Calculated properties

We ran HSE06 on Ca$_3$P$_6$W$_2$ [I4/mmm, no. 139] and found that its ΔH$_f$ is -0.51 eV per atom.
When AgO$_4$ScSn [I$\bar{4}$, no. 82] is calculated with PBEsol, the static relative permittivity is 8.7.
When CdMgSSe [P3m1, no. 156] (under 3 GPa) is calculated with PBEsol, the unit-cell parameter a is 4.105 Å, the cell length c is 6.625 Å, the ρ is 4.254 g cm⁻³, the average nearest-neighbour interatomic distance is 2.456 Å, the shortest bond length from S to its first coordination sphere is 2.406 Å and the longest S bond length in the first coordination shell is 2.501 Å.
We ran GW (G0W0 from r²SCAN) on BeCdO$_4$Zn$_2$ [I$\bar{4}$2m, no. 121] and found that its theoretical direct gap E$_g$,dir is 2.821 eV.
When GaInMo$_2$O$_6$ [Pm, no. 6] is calculated with rVV10 (remark: doubtful), the degree of spin polarisation around E$_F$ is 62.41 %.
When CdPb$_4$Se$_4$Te [I4/m, no. 87] is calculated with r²SCAN, the hole conductivity effective mass (directional harmonic mean) is 0.320 mₑ and the maximum zone-centre vibrational frequency of the computational cell is 133.8 cm^-1.
When Hf$_2$Si [I4/mcm, no. 140] (+2% uniaxial deformation along [110]) is calculated with TM, the cell volume per atom is 18.4 Å3/atom.
We ran PBEsol+DMFT on NNi$_3$Sn [Pm$\bar{3}$m, no. 221] ((111)-plane biaxial strain: +3%) and found that its largest paramagnetic-state d-shell local moment at long times is 0.079 Bohr magnetons, its largest unscreened (instantaneous) d-shell local moment is 1.019 Bohr magnetons and its quasiparticle mass renormalisation is 1.330.
When Mn$_3$S$_2$Te$_2$Zn [Pm, no. 6] (sheared by +1.2% between the [001] and [010] axes) is calculated with PBEsol+DMFT, the largest paramagnetic-state d-shell local moment at long times is 4.825 Bohr magnetons and the largest unscreened (instantaneous) d-shell local moment is 4.843 Bohr magnetons.
When NiPdSn$_4$ [R$\bar{3}$m, no. 166] is calculated with r²SCAN+rVV10, the theoretical bandgap is 0.00 eV.
We ran r²SCAN+rVV10 on Ru$_6$Si$_4$Zr [P$\bar{6}$m2, no. 187] and found that its ΔH$_f$ is -0.60 eV per atom.
When CuO$_2$SSi [Pmc2$_1$, no. 26] (under 1 GPa) is calculated with PBEsol+D3, the density of states within about 0.2 eV of the Fermi energy is 0.456 states/eV per atom.
When Au$_2$GaLaZn [F222, no. 22] is calculated with PBEsol, the density of states within about 0.4 eV of the Fermi energy is 0.597 states/eV per atom.
We ran PET-OMAD-S (machine-learned potential) on B$_4$Ti$_3$Zn [Pmmm, no. 47] and found that its cell volume per atom is 9.9 Å3/atom.
When Ta3Nb2Rh [P4/mmm] is calculated with r²SCAN, the theoretical bandgap is 0.00 eV.
We ran WC on BiLu$_2$O$_6$Sb [R3, no. 146] ((0001)-plane biaxial strain: +1%) and found that its theoretical bandgap is 2.85 eV.
When Al$_2$S$_2$Te [Cc, no. 9] is calculated with PET-OMat-S (machine-learned potential), the bulk modulus B is 33 GPa.
When NaAl2S3I [Cm] is calculated with PBEsol, the cell volume per atom is 26.2 Å3/atom.
We ran r²SCAN on BiCuTe [Pmn2$_1$, no. 31] and found that its ρ is 8.702 g cm⁻³, its average nearest-neighbour interatomic distance is 2.708 Å, its unit-cell parameter a is 4.106 Å, its cell length b is 5.509 Å, its cell length c is 6.752 Å and its mean bond length between the Cu site and its 6 nearest neighbours is 2.738 Å.
We ran HLE17 on HRbSn [P2$_1$/m, no. 11] (same cell size and shape as KSnH) and found that its theoretical bandgap is 0.92 eV.
When MgY2ScC [P4/mmm] is calculated with HSE06 (remark: without LO-TO splitting), the top zone-centre optical mode is 397 cm^-1.
We ran HSE06+D3 on F$_2$O$_6$P$_2$Zr [P$\bar{3}$m1, no. 164] and found that its theoretical bandgap is 6.09 eV.
When VTa [P4/nmm] is calculated with revTPSS, the cell volume per atom is 15.5 Å3/atom.
We ran MS-B86bl on B$_3$CV$_6$ [Amm2, no. 38] and found that its ΔH$_f$ is -0.70 eV per atom.
When AlGaSe$_3$ [R32, no. 155] is calculated with PBEsol (remark: without LO-TO splitting), the top zone-centre optical mode is 308 cm^-1.
When Al5P2As3 [I-4m2] (+2% biaxial strain in the (110) plane) is calculated with r²SCAN, the static relative permittivity is 10.1.
We ran rSCAN on Pd$_5$Sn [R32, no. 155] and found that its density of states within about 0.2 eV of the Fermi energy is 0.587 states/eV per atom.
When TiPtSi [F-43m] (at 4 GPa) is calculated with DD-r²SCANH, the theoretical direct gap E$_g$,dir is 2.433 eV.
When BrCl$_5$Cs$_2$Si [I4mm, no. 107] (same cell size and shape as Cs$_2$GeCl$_5$Br) is calculated with PBEsol, the theoretical direct gap E$_g$,dir is 2.837 eV.
We ran HSE06 on IrIn6 [P4/mmm] (remark: without LO-TO splitting) and found that its top zone-centre optical mode is 158 cm^-1.
When F$_6$MgPd [Fm$\bar{3}$m, no. 225] is calculated with evGW0@PBEsol, the theoretical bandgap is 5.98 eV.
We ran HSE06 on Br$_4$Cl$_2$NaRbTe [C2, no. 5] and found that its ΔH$_f$ is -1.14 eV per atom.